Computed values

formula & symmetry & case & method & remark & result \\
\hline
TiV$_2$S$_3$Se$_3$ & P3m1, trigonal & - & HSE06+D3(BJ) & doubtful: it includes the strain energy of another functional's geometry & formation energy -1.11 eV atom⁻¹ \\
PdSiS4 & P-1 & - & LDA (VWN) & - & calculated bandgap energy 0.48 eV \\
ordered PtS$_{0.6}$SeTe$_{0.4}$ & P3m1, trigonal & - & HSE06+D3(BJ) & doubtful: it relaxed to a cell whose proportions differ from the given one's by over 8% & mean atomic volume 19.1 Å^3/atom \\
Au$_3$AgZn$_4$ & R-3m, rhombohedral & external pressure of 20 GPa & r²SCAN & - & density of states within about 0.2 eV of the Fermi energy 0.213 states/eV per atom \\
BaPtAl$_2$ & R-3m, rhombohedral & - & HSE12s & - & density of states within about 0.2 eV of the Fermi energy 0.661 states/eV per atom; mean Fermi velocity ⟨v$_F$⟩ 4.885 10⁵ m/s \\
TiAuIn$_2$ & P4/mmm, tetragonal & -3.6% strain along the [001] axis, no transverse cell relaxation & mTASK & - & calculated bandgap energy 0.00 eV \\
CsScS2 & P63/mmc & at 6 GPa & r²SCAN+D3(BJ)-ATM & without LO-TO splitting & highest optical phonon frequency at Γ 402 cm-1 \\
Nb$_2$Ti$_2$C$_3$ & R3m, rhombohedral & keeping the Nb$_2$V$_2$C$_3$ lattice & HSE06 & - & density of states within about 0.2 eV of the Fermi energy 0.287 states/eV per atom \\